First-principles data

Hf₄Al₃ (P6/mmm), cell and coordinates from the r²SCAN meta-GGA / HSE06 + Boltzmann transport with a constant mean free path (remark: not checked against measurements) / transverse orbital magnetoresistance ratio averaged over three axes for field times mean free path of 100 T nm 2.0 % / transverse orbital magnetoresistance ratio averaged over three axes for field times mean free path of 1000 T nm 43 % / three-axis-averaged longitudinal orbital magnetoresistance at Bλ = 100 T·nm 0.69 % / three-axis-averaged longitudinal orbital magnetoresistance at Bλ = 1000 T·nm 21 %
CaF2-type platinum dialuminide, cell and coordinates from the r²SCAN meta-GGA / PBEsol + Boltzmann transport with a constant mean free path (remark: not checked against measurements) / transverse orbital magnetoresistance ratio averaged over three axes for field times mean free path of 100 T nm 0.36 % / transverse orbital magnetoresistance ratio averaged over three axes for field times mean free path of 1000 T nm 14 % / three-axis-averaged longitudinal orbital magnetoresistance at Bλ = 100 T·nm 0.33 % / three-axis-averaged longitudinal orbital magnetoresistance at Bλ = 1000 T·nm 9.6 %
sudburyite (palladium antimonide) (P6₃/mmc), cell and coordinates from the r²SCAN meta-GGA / LAK + Boltzmann transport with a constant mean free path (remark: not checked against measurements) / transverse orbital magnetoresistance ratio averaged over three axes for field times mean free path of 100 T nm 1.1 % / transverse orbital magnetoresistance ratio averaged over three axes for field times mean free path of 1000 T nm 30 % / three-axis-averaged longitudinal orbital magnetoresistance at Bλ = 100 T·nm 0.67 % / three-axis-averaged longitudinal orbital magnetoresistance at Bλ = 1000 T·nm 13 %
SrAlSi (P6̄m2), cell and coordinates from the r²SCAN meta-GGA / PBEsol + Boltzmann transport with a constant mean free path (remark: not checked against measurements) / transverse orbital magnetoresistance ratio averaged over three axes for field times mean free path of 100 T nm 0.49 % / transverse orbital magnetoresistance ratio averaged over three axes for field times mean free path of 1000 T nm 23 % / three-axis-averaged longitudinal orbital magnetoresistance at Bλ = 100 T·nm 0.29 % / three-axis-averaged longitudinal orbital magnetoresistance at Bλ = 1000 T·nm 14 %
Hf2Pd (I4/mmm), r2SCAN structure / HSE06 + Boltzmann transport with a constant mean free path (remark: not checked against measurements) / transverse orbital magnetoresistance ratio averaged over three axes for field times mean free path of 100 T nm 0.54 % / transverse orbital magnetoresistance ratio averaged over three axes for field times mean free path of 1000 T nm 21 % / three-axis-averaged longitudinal orbital magnetoresistance at Bλ = 100 T·nm 0.28 % / three-axis-averaged longitudinal orbital magnetoresistance at Bλ = 1000 T·nm 11 %
Heusler LuCu2In (Fm-3m), r2SCAN structure / HSE06 + Boltzmann transport with a constant mean free path (remark: not checked against measurements) / transverse orbital magnetoresistance ratio averaged over three axes for field times mean free path of 100 T nm 1.7 % / transverse orbital magnetoresistance ratio averaged over three axes for field times mean free path of 1000 T nm 50 % / three-axis-averaged longitudinal orbital magnetoresistance at Bλ = 100 T·nm 1.1 % / three-axis-averaged longitudinal orbital magnetoresistance at Bλ = 1000 T·nm 18 %
SnNb3S6 (P6322), r2SCAN structure / r2SCAN + Boltzmann transport with a constant mean free path (remark: not checked against measurements) / transverse orbital magnetoresistance ratio averaged over three axes for field times mean free path of 100 T nm 0.76 % / transverse orbital magnetoresistance ratio averaged over three axes for field times mean free path of 1000 T nm 37 % / three-axis-averaged longitudinal orbital magnetoresistance at Bλ = 100 T·nm 0.026 % / three-axis-averaged longitudinal orbital magnetoresistance at Bλ = 1000 T·nm 0.28 %
YCI (C2/m), r2SCAN structure, axes b < a < c / PBEsol + Boltzmann transport with a constant mean free path (remark: not checked against measurements; without dispersion, so weakly bound layers or chains may lie too far apart) / transverse orbital magnetoresistance ratio averaged over three axes for field times mean free path of 100 T nm 2.0 % / transverse orbital magnetoresistance ratio averaged over three axes for field times mean free path of 1000 T nm 63 % / three-axis-averaged longitudinal orbital magnetoresistance at Bλ = 100 T·nm 1.5 % / three-axis-averaged longitudinal orbital magnetoresistance at Bλ = 1000 T·nm 30 %
Re₃B (Cmcm), relaxed using the r2SCAN functional, a the shortest axis and b the longest / r2SCAN + Boltzmann transport with a constant mean free path (remark: not checked against measurements) / transverse orbital magnetoresistance ratio averaged over three axes for field times mean free path of 100 T nm 2.2 % / transverse orbital magnetoresistance ratio averaged over three axes for field times mean free path of 1000 T nm 39 % / three-axis-averaged longitudinal orbital magnetoresistance at Bλ = 100 T·nm 1.1 % / three-axis-averaged longitudinal orbital magnetoresistance at Bλ = 1000 T·nm 17 %
ReAl₁₂ (Im3̄), cell and coordinates from the r²SCAN meta-GGA / LAK + Boltzmann transport with a constant mean free path (remark: not checked against measurements) / transverse orbital magnetoresistance ratio averaged over three axes for field times mean free path of 100 T nm 2.4 % / transverse orbital magnetoresistance ratio averaged over three axes for field times mean free path of 1000 T nm 36 % / three-axis-averaged longitudinal orbital magnetoresistance at Bλ = 100 T·nm 1.5 % / three-axis-averaged longitudinal orbital magnetoresistance at Bλ = 1000 T·nm 33 %
InTaS₂ (P6̄m2), cell and coordinates from the r²SCAN meta-GGA / LAK + Boltzmann transport with a constant mean free path (remark: not checked against measurements) / transverse orbital magnetoresistance ratio averaged over three axes for field times mean free path of 100 T nm 1.1 % / transverse orbital magnetoresistance ratio averaged over three axes for field times mean free path of 1000 T nm 32 % / three-axis-averaged longitudinal orbital magnetoresistance at Bλ = 100 T·nm 0.33 % / three-axis-averaged longitudinal orbital magnetoresistance at Bλ = 1000 T·nm 6.1 %
K₃Au₅Pb (Imma), relaxed using the r2SCAN functional, a the shortest axis and b the longest / PBEsol + Boltzmann transport with a constant mean free path (remark: not checked against measurements) / transverse orbital magnetoresistance ratio averaged over three axes for field times mean free path of 100 T nm 4.7 % / transverse orbital magnetoresistance ratio averaged over three axes for field times mean free path of 1000 T nm 110 % / three-axis-averaged longitudinal orbital magnetoresistance at Bλ = 100 T·nm 2.7 % / three-axis-averaged longitudinal orbital magnetoresistance at Bλ = 1000 T·nm 38 %
CsHg₂ (Imma), r2SCAN-relaxed structure, a < b < c / r2SCAN + Boltzmann transport with a constant mean free path (remark: not checked against measurements) / transverse orbital magnetoresistance ratio averaged over three axes for field times mean free path of 100 T nm 2.5 % / transverse orbital magnetoresistance ratio averaged over three axes for field times mean free path of 1000 T nm 50 % / three-axis-averaged longitudinal orbital magnetoresistance at Bλ = 100 T·nm 1.5 % / three-axis-averaged longitudinal orbital magnetoresistance at Bλ = 1000 T·nm 25 %
Y₅Ge₃C (P6₃/mcm), cell and coordinates from the r²SCAN meta-GGA / HSE06 + Boltzmann transport with a constant mean free path (remark: not checked against measurements) / transverse orbital magnetoresistance ratio averaged over three axes for field times mean free path of 100 T nm 2.9 % / transverse orbital magnetoresistance ratio averaged over three axes for field times mean free path of 1000 T nm 75 % / three-axis-averaged longitudinal orbital magnetoresistance at Bλ = 100 T·nm 1.6 % / three-axis-averaged longitudinal orbital magnetoresistance at Bλ = 1000 T·nm 28 %
Li₁₃Sn₅ (P3̄m1), cell and coordinates from the r²SCAN meta-GGA / HSE06 + Boltzmann transport with a constant mean free path (remark: not checked against measurements) / transverse orbital magnetoresistance ratio averaged over three axes for field times mean free path of 100 T nm 1.7 % / transverse orbital magnetoresistance ratio averaged over three axes for field times mean free path of 1000 T nm 59 % / three-axis-averaged longitudinal orbital magnetoresistance at Bλ = 100 T·nm 1.2 % / three-axis-averaged longitudinal orbital magnetoresistance at Bλ = 1000 T·nm 25 %
WCoP (Pnma), after r2SCAN structural relaxation, unit cell with b < a < c / HSE06 + Boltzmann transport with a constant mean free path (remark: not checked against measurements) / transverse orbital magnetoresistance ratio averaged over three axes for field times mean free path of 100 T nm 1.7 % / transverse orbital magnetoresistance ratio averaged over three axes for field times mean free path of 1000 T nm 44 % / three-axis-averaged longitudinal orbital magnetoresistance at Bλ = 100 T·nm 0.53 % / three-axis-averaged longitudinal orbital magnetoresistance at Bλ = 1000 T·nm 11 %
CaIrSn₂ (Cmcm), relaxed using the r2SCAN functional, a the shortest axis and b the longest / HSE06 + Boltzmann transport with a constant mean free path (remark: not checked against measurements) / transverse orbital magnetoresistance ratio averaged over three axes for field times mean free path of 100 T nm 1.5 % / transverse orbital magnetoresistance ratio averaged over three axes for field times mean free path of 1000 T nm 37 % / three-axis-averaged longitudinal orbital magnetoresistance at Bλ = 100 T·nm 0.47 % / three-axis-averaged longitudinal orbital magnetoresistance at Bλ = 1000 T·nm 9.9 %
YPd₂O₄ (I4₁/a), cell and coordinates from the r²SCAN meta-GGA / r2SCAN + Boltzmann transport with a constant mean free path (remark: not checked against measurements) / transverse orbital magnetoresistance ratio averaged over three axes for field times mean free path of 100 T nm 1.1 % / transverse orbital magnetoresistance ratio averaged over three axes for field times mean free path of 1000 T nm 30 % / three-axis-averaged longitudinal orbital magnetoresistance at Bλ = 100 T·nm 0.67 % / three-axis-averaged longitudinal orbital magnetoresistance at Bλ = 1000 T·nm 15 %
SrPtIn (Pnma), after r2SCAN structural relaxation, unit cell with b < a < c / PBEsol + Boltzmann transport with a constant mean free path (remark: not checked against measurements) / transverse orbital magnetoresistance ratio averaged over three axes for field times mean free path of 100 T nm 2.8 % / transverse orbital magnetoresistance ratio averaged over three axes for field times mean free path of 1000 T nm 64 % / three-axis-averaged longitudinal orbital magnetoresistance at Bλ = 100 T·nm 1.5 % / three-axis-averaged longitudinal orbital magnetoresistance at Bλ = 1000 T·nm 25 %
LaPdGa₆ (P4/mmm), cell and coordinates from the r²SCAN meta-GGA / r2SCAN + SOC + Boltzmann transport with a constant mean free path (remark: not checked against measurements) / transverse orbital magnetoresistance ratio averaged over three axes for field times mean free path of 100 T nm 4.0 % / transverse orbital magnetoresistance ratio averaged over three axes for field times mean free path of 1000 T nm 87 % / three-axis-averaged longitudinal orbital magnetoresistance at Bλ = 100 T·nm 1.9 % / three-axis-averaged longitudinal orbital magnetoresistance at Bλ = 1000 T·nm 26 %
tetra-auricupride (CuAu), cell and coordinates from the r²SCAN meta-GGA / LAK + Boltzmann transport with a constant mean free path (remark: not checked against measurements; the lattice has imaginary phonons at 295 K in one or more functionals) / transverse orbital magnetoresistance ratio averaged over three axes for field times mean free path of 100 T nm 1.2 % / transverse orbital magnetoresistance ratio averaged over three axes for field times mean free path of 1000 T nm 21 % / three-axis-averaged longitudinal orbital magnetoresistance at Bλ = 100 T·nm 0.096 % / three-axis-averaged longitudinal orbital magnetoresistance at Bλ = 1000 T·nm 1.7 %
TaFeP (Pnma), after r2SCAN structural relaxation, unit cell with b < a < c / r2SCAN + SOC + Boltzmann transport with a constant mean free path (remark: not checked against measurements) / transverse orbital magnetoresistance ratio averaged over three axes for field times mean free path of 100 T nm 1.5 % / transverse orbital magnetoresistance ratio averaged over three axes for field times mean free path of 1000 T nm 57 % / three-axis-averaged longitudinal orbital magnetoresistance at Bλ = 100 T·nm 0.46 % / three-axis-averaged longitudinal orbital magnetoresistance at Bλ = 1000 T·nm 11 %
CaAuGa (Pnma), r2SCAN structure, axes b < a < c / r2SCAN + SOC + Boltzmann transport with a constant mean free path (remark: not checked against measurements) / transverse orbital magnetoresistance ratio averaged over three axes for field times mean free path of 100 T nm 2.6 % / transverse orbital magnetoresistance ratio averaged over three axes for field times mean free path of 1000 T nm 50 % / three-axis-averaged longitudinal orbital magnetoresistance at Bλ = 100 T·nm 0.90 % / three-axis-averaged longitudinal orbital magnetoresistance at Bλ = 1000 T·nm 17 %
Bi2Ta3S6 (P63/mcm), r2SCAN structure / HSE06 + Boltzmann transport with a constant mean free path (remark: not checked against measurements) / transverse orbital magnetoresistance ratio averaged over three axes for field times mean free path of 100 T nm 1.4 % / transverse orbital magnetoresistance ratio averaged over three axes for field times mean free path of 1000 T nm 25 % / three-axis-averaged longitudinal orbital magnetoresistance at Bλ = 100 T·nm 0.15 % / three-axis-averaged longitudinal orbital magnetoresistance at Bλ = 1000 T·nm 2.3 %
Ni2In3 (P-3m1), r2SCAN structure / PBEsol + Boltzmann transport with a constant mean free path (remark: not checked against measurements) / transverse orbital magnetoresistance ratio averaged over three axes for field times mean free path of 100 T nm 0.96 % / transverse orbital magnetoresistance ratio averaged over three axes for field times mean free path of 1000 T nm 30 % / three-axis-averaged longitudinal orbital magnetoresistance at Bλ = 100 T·nm 0.45 % / three-axis-averaged longitudinal orbital magnetoresistance at Bλ = 1000 T·nm 9.1 %
SrHg₂ (P6/mmm), cell and coordinates from the r²SCAN meta-GGA / LAK + Boltzmann transport with a constant mean free path (remark: not checked against measurements; the lattice has imaginary phonons at 295 K in one or more functionals) / transverse orbital magnetoresistance ratio averaged over three axes for field times mean free path of 100 T nm 1.7 % / transverse orbital magnetoresistance ratio averaged over three axes for field times mean free path of 1000 T nm 37 % / three-axis-averaged longitudinal orbital magnetoresistance at Bλ = 100 T·nm 0.57 % / three-axis-averaged longitudinal orbital magnetoresistance at Bλ = 1000 T·nm 11 %
La₅RuPb₃ (P6₃/mcm), cell and coordinates from the r²SCAN meta-GGA / HSE06 + Boltzmann transport with a constant mean free path (remark: not checked against measurements) / transverse orbital magnetoresistance ratio averaged over three axes for field times mean free path of 100 T nm 4.0 % / transverse orbital magnetoresistance ratio averaged over three axes for field times mean free path of 1000 T nm 110 % / three-axis-averaged longitudinal orbital magnetoresistance at Bλ = 100 T·nm 2.3 % / three-axis-averaged longitudinal orbital magnetoresistance at Bλ = 1000 T·nm 38 %
purple plague (AuAl2) (Fm-3m), r2SCAN structure / HSE06 + Boltzmann transport with a constant mean free path (remark: not checked against measurements) / transverse orbital magnetoresistance ratio averaged over three axes for field times mean free path of 100 T nm 0.75 % / transverse orbital magnetoresistance ratio averaged over three axes for field times mean free path of 1000 T nm 21 % / three-axis-averaged longitudinal orbital magnetoresistance at Bλ = 100 T·nm 0.73 % / three-axis-averaged longitudinal orbital magnetoresistance at Bλ = 1000 T·nm 17 %
MgAlSi (Pnma), after r2SCAN structural relaxation, unit cell with b < a < c / LAK + Boltzmann transport with a constant mean free path (remark: not checked against measurements) / transverse orbital magnetoresistance ratio averaged over three axes for field times mean free path of 100 T nm 2.4 % / transverse orbital magnetoresistance ratio averaged over three axes for field times mean free path of 1000 T nm 53 % / three-axis-averaged longitudinal orbital magnetoresistance at Bλ = 100 T·nm 1.3 % / three-axis-averaged longitudinal orbital magnetoresistance at Bλ = 1000 T·nm 28 %
ZrCu₂Cd (Fm3̄m), cell and coordinates from the r²SCAN meta-GGA / r2SCAN + SOC + Boltzmann transport with a constant mean free path (remark: not checked against measurements) / transverse orbital magnetoresistance ratio averaged over three axes for field times mean free path of 100 T nm 0.92 % / transverse orbital magnetoresistance ratio averaged over three axes for field times mean free path of 1000 T nm 48 % / three-axis-averaged longitudinal orbital magnetoresistance at Bλ = 100 T·nm 0.21 % / three-axis-averaged longitudinal orbital magnetoresistance at Bλ = 1000 T·nm 4.8 %
Ca6Ag16N (Im-3m), r2SCAN structure / r2SCAN + Boltzmann transport with a constant mean free path (remark: not checked against measurements) / transverse orbital magnetoresistance ratio averaged over three axes for field times mean free path of 100 T nm 10 % / transverse orbital magnetoresistance ratio averaged over three axes for field times mean free path of 1000 T nm 130 % / three-axis-averaged longitudinal orbital magnetoresistance at Bλ = 100 T·nm 6.7 % / three-axis-averaged longitudinal orbital magnetoresistance at Bλ = 1000 T·nm 61 %
Fe3C-type Pt₃Si, r2SCAN-relaxed structure, c < a < b / PBEsol + Boltzmann transport with a constant mean free path (remark: not checked against measurements) / transverse orbital magnetoresistance ratio averaged over three axes for field times mean free path of 100 T nm 4.4 % / transverse orbital magnetoresistance ratio averaged over three axes for field times mean free path of 1000 T nm 98 % / three-axis-averaged longitudinal orbital magnetoresistance at Bλ = 100 T·nm 2.7 % / three-axis-averaged longitudinal orbital magnetoresistance at Bλ = 1000 T·nm 40 %